a-InGaZnO4 obtained at a quenching rate of 3 K ps⁻¹, In atom (bonded to 5 O at 2.06 to 2.26 Å) (the lower in coupling of 2 such), defect-free, quenched sample 1 by r2SCAN with semicore states (remark: such values missed their lab check, which had only other elements; a learned potential made the glass) → nuclear quadrupole interaction constant C_Q(¹¹⁵In) 58 MHz